DFT results

Q: What does rev-vdW-DF2//r2SCAN+rVV10 give for the reaction Ga-O-H* + ZnEt2 → Ga-O-ZnEt* + C2H6 (next cycle's ligand exchange; following O-H* + GaMe3 → O-GaMe2* + CH4 and then O-GaMe2* + H2O → O-GaMe(OH)* + CH4 and then O-GaMe(OH)* + H2O → O-Ga(OH)2* + CH4; the grafted Ga is bonded to one O and one OH of the surface) on (101) face of α-cristobalite (SiO₂) bearing 4.9 single silanols (≡Si–OH) per square nanometre (1.63 nm² cell) (remark: r2SCAN+rVV10 missed its lab check on barriers; the starting surface has a lower form)?
A: The activation barrier (from the adsorbed state) is 0.84 eV, the transition-state energy (relative to the separated reactants) is 0.26 eV, the reverse barrier (from the adsorbed products) is 1.77 eV and the overall barrier (largest rise from any state to a later one, desorption included) is 0.84 eV.